First-principles data

Task: estimate the r²SCAN result for orthorhombic Ba$_2$MgS$_3$ (space group #71).
Answer: wavenumber of the lowest-lying optical phonon at the Brillouin zone centre (negative if imaginary) -160.9 1/cm, ε$_∞$ (isotropic average) 4.779 and n$_{avg}$ (long-wavelength limit, mean over directions) 2.186

Task: estimate the WC result for hexagonal silver chloride (AgCl) (space group #186).
Answer: wavenumber of the lowest-lying optical phonon at the Brillouin zone centre (negative if imaginary) 13.48 1/cm